Computed values

Crystal & Symmetry & System & Functional & Remark & Result \\
\hline
an adlayer of C2H4 on Si-terminated IrSi(011) (axes b < a < c) & - & 1.57 nm² cell & rev-vdW-DF2 & not checked against measurements; a forced packing, past saturation; lies above a mixture of thinner and denser layers in rev-vdW-DF2 & mean adsorption energy per adsorbate at 5.7 per nm² (negative values mean binding) -1.03 eV \\
ligand-exchange pathway from WF6 + TiCl4 to WClF5 + TiCl3F in the gas phase & - & - & ωB97M-V//ωB97X-D3(BJ) & not checked against measurements & ΔH of reaction at 298 K 15.0 kJ mol⁻¹; Gibbs free energy of reaction at 100 °C and 1 bar 5.1 kJ mol⁻¹; Gibbs free energy of reaction at 200 °C and 1 bar 2.3 kJ mol⁻¹; Gibbs free energy of reaction at 300 °C and 1 bar -0.4 kJ mol⁻¹; Gibbs free energy of reaction at 400 °C and 1 bar -3.2 kJ mol⁻¹ \\
[TiF4(H2O)2]⁻ in aqueous solution & - & spin-1/2 octahedral complex & B3LYP-D4/C-PCM with no outer waters & - & O–H bond length for the most positively charged H 0.971 Å; zero-point energy 144.4 kJ mol⁻¹; CN(Ti) 6 \\
ligand-exchange pathway from WF6 + BH3 to WHF5 + BH2F in the gas phase & - & - & ωB97X-D3(BJ) & - & TS entropy at 298 K and 1 bar relative to separated reactants (singlet pathway, step 1 of 2) -121.3 J/(mol K); ZPE(TS) − ΣZPE(separated reactants) for step 1 of 2 on the singlet path 11.1 kJ mol⁻¹ \\
amorphous oxide with a metal composition of In:Ga:Zn = 1:1:4 & - & O atom (of a hydroxyl; neighbours Zn at 2.01 Å (which has 5 O), Zn at 2.05 Å (4 O), Zn at 2.12 Å (5 O); H at 0.976 Å; 0.98 Å from the defect) at an O vacancy holding two H (charge +2; as one H on metal and a hydroxyl; the missing O was bonded to 4 Zn; nearest metals Zn at 2.0 Å, Zn at 2.3 Å, Zn at 2.3 Å, Zn at 2.3 Å and Zn at 3.5 Å) & LAK on r²SCAN geometries & such values missed their lab check; a learned potential made the glass & nuclear quadrupole coupling constant C_Q of ¹⁷O -6.14 MHz; quadrupolar asymmetry parameter η_Q 0.36 \\
clean Ru(10-10) surface after uptake of 1.1 O atoms/nm² & - & reaction H2O(g) → O(surface) + H2(g), simulation cell with a 0.92 nm² cross-section parallel to the surface & RPBE//r²SCAN+rVV10 & r2SCAN+rVV10 missed its lab check; its electronic state is in doubt; r2SCAN+rVV10's magnetism here may be an artefact & average ΔE of reaction over the coverage range from zero to the present coverage -0.02 eV \\
Hf3Nb2Ga3 & P6_3/mcm, #193 & DFT-r2SCAN optimised crystal structure & HSE06 + Boltzmann transport with a constant relaxation time & the same calculation in r2SCAN missed its lab check on Hall coefficients for a constant mean free path; a component's sign depends on the scattering that is assumed & 295 K ordinary Hall coeff. (low field, B along a, − for electrons, + for holes) -2.42 ×10⁻¹⁰ m³/C; ordinary weak-field Hall coefficient at 295 K with the field along the c axis (negative for electron-like carriers) 2.18 ×10⁻¹⁰ m³/C; direction-averaged ordinary low-field Hall coefficient R_H at 295 K (negative for electrons) -0.890 ×10⁻¹⁰ m³/C \\
SiH4 on the Si(100)-(2×1):H surface, one H on every dimer atom & - & non-dissociative adsorption, θ = 0.85 nm⁻² & CCSD(T)-corrected RPA+rSE//r²SCAN+rVV10 & not checked against measurements & adsorption energy, defined as E(adsorbate/surface) − E(surface) − E(free adsorbate) -0.21 eV \\
aqueous conversion of [Fe(C4H3O6)(H2O)3] (octahedral, sextet, ligand bound by 1 alcohol O and 2 carboxyl O, protonated at alcohol O) to [Fe(C4H4O6)(OH)(H2O)2] (octahedral, sextet, ligand bound by 1 alcohol OH and 2 carboxyl O, protonated at alcohol O and coordinated alcohol O) & - & balanced by liquid water; ligand, in any protonation state: L-tartrate & ωB97M-V/SMD//B3LYP-D4 with no outer waters & not checked against measurements & standard free energy change ΔG° at 25 °C 8.9 kJ mol⁻¹ \\
reaction ScHCl2* + H* → ScCl2* + H2* on the Al/Sc-terminated Al3Sc(111) surface & - & - & RPBE//rev-vdW-DF2 & the saddle is only one stage's, and another may be higher; DFT didn't follow the whole path & activation energy relative to the separately adsorbed reactants 0.85 eV \\
amorphous SiO2 with 4.1 OH per nm² & - & etch step (*O)Si(OH)3 + H2O(g) → *OH + Si(OH)4(g) (H2O breaking the last Si-O back bond, with a neighbouring group of the surface as the proton's relay; once the site has reacted with 1 H2O), at a site where one Si atom starts bonded to O at 1.61, O at 1.62, O at 1.63, O at 1.64 Å, 1.45 nm² cell & RPBE//r²SCAN+rVV10 & not checked against measurements; one patch of a glass that a learned potential made; one site of one small amorphous model; the surface is metastable, as it has a lower form & reactant adsorption energy before reaction (negative means binding) -0.21 eV; overall reaction energy, separated reactants to separated products -0.24 eV; overall reaction energy at the most favorable site found, separated reactants to separated products -0.26 eV; reaction energy with products still adsorbed, relative to the separated reactants -0.56 eV; desorption energy of the product molecule 0.32 eV \\
amorphous gallium zinc oxide with an atomic Ga:Zn ratio of 1:2 & - & O atom (bonded to 1 Ga and 3 Zn; 2.65 Å from the defect) at an O vacancy holding one H (charge +1; as H on metal; the missing O was bonded to 2 Ga and 1 Zn; nearest metals Ga at 1.7 Å, Zn at 2.9 Å, Ga at 3.0 Å, Zn at 3.4 Å and Zn at 3.4 Å) & DFT-r2SCAN & not checked against measurements; a learned potential made the glass; without the cell's charged background, about 0.2 eV higher per unit of positive charge; with the core hole its sign may differ & initial-state chemical shift of the O 1s binding energy from its mean in the defect-free film 0.20 eV; ΔE_B(O 1s, initial state) with respect to the same site in the defect-free cell -0.48 eV \\
clean amorphous InGaZnO4 surface & - & surface Zn atom (bonded to 3 O, and to Cl of the adsorbate; 1.5 Å below the adsorbate-free surface's top heavy atom) beside reacted Cl2 (split into Cl (on Zn) and Cl (on O and Zn)), θ = 0.86 nm⁻² & r²SCAN ΔSCF on r²SCAN+rVV10 geometries & its lab check passed, but had no case like this; one small patch, and a learned potential made the glass; other products may be lower & Zn 2p3/2 core-level shift with respect to the substrate line 0.33 eV; Zn 2p3/2 core-level shift excluding final-state screening, relative to the same line of the substrate 0.22 eV; final-state relaxation term in BE(Zn 2p3/2) − BE(substrate Zn 2p3/2) 0.11 eV \\
gas-phase dissociative ionization e⁻ + SiF4(PMe3) → SiF4 + PMe3⁺ + 2 e⁻ & - & - & ωB97M-V//ωB97X-D3(BJ) & not checked against measurements & thermochemical reaction threshold ΔE(0 K) 7.99 eV \\
4H-SiC & - & nitrogen–oxygen defect pair (N_C–O_i), 4H structure, net charge +1, Cs-symmetric geometry & PBEsol at r²SCAN's lattice & - & d(O–C) at the defect 1.416 Å; average distance between the defect N atom and 3 neighboring Si atoms 1.845 Å \\
180° DW on (21-30) in wurtzite-type ZnS & - & IDB*-type boundary kinked every 2½ cells, advancing by displacement of its kinks, biaxially strained by -2% in the plane normal to the polar axis & HSE06 on r²SCAN+rVV10 geometries & not checked against measurements; small changes of the gap are unreliable & calculated bandgap (of a single domain, on the supercell's k-mesh) 3.36 eV; calculated bandgap (with the walls, on the supercell's k-mesh) 3.41 eV; E_VBM − E_VBM(single domain) 0.00 eV; change in conduction band minimum from the single-domain value 0.05 eV \\